Computed values

| Crystal | Case | Theory | Remark | Binding energy of the reactant to the surface (negative if bound) [eV] | net energy change from isolated reactants to isolated products [eV] | Energy of the separated products relative to the separated reactants for the best site identified [eV] | E(adsorbed products before desorption) − E(separated reactants) [eV] | Energy required to desorb the gaseous product [eV] |
|---|---|---|---|---|---|---|---|---|
| hydroxylated monoclinic HfO2 (-111) with terminal and bridging OH densities of 2.3 and 2.3 nm⁻² respectively | reaction OH* + NH3 → NH2* + H2O (surface group's replacement), computational cell spanning 1.31 nm^2 | HSE06-D3(BJ)//r2SCAN+rVV10 | not checked against measurements | -1.45 | 0.69 | 0.50 | -0.12 | 0.81 |